First-principles data

RPBE predicts that the (10-10) surface of R8 Ge [R-3] (3.6 Å film, hydrogen-capped) has a CBM depth below vacuum of 2.79 eV.